Calculated properties

tetragonal Ru4PdSi5 (110) surface (space group P4/mmm), t_film = 6.2 Å | PET-OMat-S (machine-learned potential) | γ_surf: 1.2 J/m²
orthorhombic PtSbSe (010) surface (space group Pmn2_1), t_film = 15.5 Å | r2SCAN+SOC (remark: doubtful: it includes the strain energy of another functional's geometry) | γ_surf: 1.3 J/m²
PtTe5 (space group Cmmm), (100) surface, 8.2 Å film | HSE06 (remark: doubtful: it includes the strain energy of another functional's geometry) | γ_surf: 0.6 J/m²
hexagonal V2ZnN (10-10) surface (space group P6_3/mmc), t_film = 5.0 Å | PBEsol | γ_surf: 2.5 J/m²
tetragonal V6Ga2C (101) surface (space group I4/mmm), t_film = 17.6 Å | HSE06 (remark: doubtful: it includes the strain energy of another functional's geometry) | γ_surf: 2.5 J/m²
InAl3P2Sb2 (space group P3m1), (11-20) surface, 8.3 Å film | HSE06 | γ_surf: 0.5 J/m²
W2IrPt (space group P4/mmm), (110) surface, 3.9 Å film | HSE06 (remark: doubtful: it includes the strain energy of another functional's geometry) | γ_surf: 3.1 J/m²
RbWCl6 (space group R-3m), (11-20) surface, 14.2 Å film | PBEsol | γ_surf: 0.0 J/m²
hexagonal Hf2ZrNbN4 (11-20) surface (space group P-6m2), t_film = 4.6 Å | PET-MAD-S 1.6 (machine-learned potential) | γ_surf: 2.8 J/m²
monoclinic TaNbAsP (010) surface (space group Cm), t_film = 5.1 Å | r2SCAN | γ_surf: 2.6 J/m²
hexagonal Ca3PtAl3Sn2 (10-10) surface (space group P-62m), t_film = 12.5 Å | r2SCAN | γ_surf: 0.9 J/m²
tetragonal V8Au (101) surface (space group I4/mmm), t_film = 5.8 Å | PBEsol | γ_surf: 2.8 J/m²
orthorhombic KTlSe3 (110) surface (space group Cmc2_1), t_film = 18.0 Å | PBEsol | γ_surf: 0.2 J/m²
tetragonal beryllium diphosphide (BeP2) (space group P4_12_12), (001) slab, t_film = 12.7 Å | r2SCAN | γ_surf: 0.8 J/m²
monoclinic Ca3Ag2F8 (100) surface (space group P2/m), t_film = 13.3 Å | LDA (remark: doubtful: it includes the strain energy of another functional's geometry) | γ_surf: 0.4 J/m²
rhombohedral Nb7Rh6 (10-11) surface (space group R-3m), t_film = 8.9 Å | PBEsol | γ_surf: 2.8 J/m²
tetragonal Sc2FeAl4Ge2 (100) surface (space group I4/mmm), t_film = 8.0 Å | r2SCAN (remark: doubtful) | γ_surf: 1.4 J/m²
Ga2Al2NP3 (space group R3m), (11-20) surface, 9.2 Å film | mBEEF (remark: doubtful: it includes the strain energy of another functional's geometry) | γ_surf: 0.4 J/m²
monoclinic ThTlTe2Br (010) surface (space group P2_1/m), t_film = 4.4 Å | PBEsol | γ_surf: 0.3 J/m²
Nb2V3Mo2 (space group R-3m), (0001) surface, 18.7 Å film | PBEsol | γ_surf: 3.1 J/m²
orthorhombic LaAsS (010) surface (space group Pnma), t_film = 5.9 Å | r2SCAN+D3(BJ)-ATM | γ_surf: 1.5 J/m²
Y2InSn2 (space group P4/mbm), (100) surface, 3.9 Å film | HISS (remark: doubtful: it includes the strain energy of another functional's geometry) | γ_surf: 1.0 J/m²
orthorhombic Ti3CN2 (001) surface (space group Cmcm), t_film = 8.5 Å | PBEsol | γ_surf: 1.6 J/m²
tetragonal CdIn2GeAs4 (100) surface (space group I-42m), t_film = 12.0 Å | MACE-MPA-0+D3(BJ) (machine-learned potential) | γ_surf: 1.0 J/m²